1. Ga2Al3P2Sb3 (R3m, No. 160), at 3 GPa: r2SCAN volume per atom 24 Å3/atom
2. CsAgMgTe2 (I-4m2, No. 119): r2SCAN (remark: without LO-TO splitting) highest optical phonon frequency at Γ 248 cm⁻¹
3. ScZr2MgN (P4/mmm), +2.4% biaxial strain in the (001) plane, other dimensions held: PBEsol (remark: without LO-TO splitting) highest optical phonon frequency at Γ 518 cm⁻¹
4. InGa5BN7 (R3m, No. 160): HSE06 calculated lowest direct band-gap energy E_dir 1.858 eV, mh* (harmonic average over directions) 0.660 m_0